Computed values

When H_i near the a-HfO2/a-InGaZn4O7 interface (depth of 4.7 Å in amorphous HfO2 from interface 1, 1 O neighbor(s) in charge state +1, 3 Hf neighbor(s) in charge state -1) is calculated with TASK (remark: one site in one model; one charge is only metastable; the same calculation in HSE06 missed its lab check), the (+1/0) charge transition level above the VBM of amorphous InGaZn4O7 is 6.20 eV and the (+1/-1) charge transition level above the VBM of amorphous InGaZn4O7 is 3.20 eV.
When an O vacancy near the interface of amorphous Al2O3 on amorphous InGaZn4O7 (3.0 Å into the amorphous Al2O3 from interface 1, at a site bonded to 3 Al) is calculated with r2SCAN (remark: one site in one model; one charge is only metastable; the defect moves or rebonds away from this site; not converged with the cell's size; a lower structure may be missing; the same calculation in HSE06 missed its lab check), the (+2/0) charge transition level above the VBM of amorphous InGaZn4O7 is 2.83 eV.